First-principles data

Formula & Case & Method & Remark & Principal ²⁹Si hyperfine value (smallest in size) [MHz] & Principal ²⁹Si hyperfine value (middle in size) [MHz] & Principal ²⁹Si hyperfine value (largest in size) [MHz] \\
\hline
c-Si & O_i–In_Si pair, charge 0, spin 1/2, about Cs symmetry, nucleus: Si with 4 Si at 2.35 to 2.36 Å, 7.47 Å from the atom with the most spin & HSE & the isotropic part lacks core polarization & -20.0 & -21.0 & -31.4 \\